DFT (PBEsol) predicts that orthorhombic Tl2Pt2AgLa (space group Cccm) has an E_f of -0.23 eV per atom. Hartree-Fock gives rhombohedral WLi3O3F3 (space group R3) a bulk modulus B of 64 GPa.